First-principles data

HSE06 gives K15Bi17O32 in C2 a calculated bandgap of 0.56 eV.

DD-r²SCANH with spin-orbit coupling gives SiO$_4$Se in Pnma a calculated bandgap of 7.84 eV.

HSE06 predicts that AlGaH$_4$S$_2$BrCl$_5$ in P1 has a calculated bandgap of 5.41 eV.

r²SCAN+D4 gives GeSiSb in R$\bar{3}$m a calculated bandgap of 0.33 eV.

HSEsol gives Cu2B2Se3S in Pmn21 a calculated bandgap of 1.62 eV.

r²SCAN+rVV10 gives ZnAl2B6 in P6/mmm, hexagonal a calculated bandgap of 0.00 eV.

HSE06 predicts that SrSe$_3$ in Aea2 has a calculated bandgap of 1.08 eV.

HSE06 gives Bi$_2$CdK$_4$ in R$\bar{3}$m a calculated bandgap of 0.86 eV.